Computed values

Crystal	Space group	Theory	Configurational energy relative to the ordered P21/m structure containing 50% unlike pairs [meV per atom]
ordered Hf0.5Ti0.5Se2	Pm	PBE	-1.331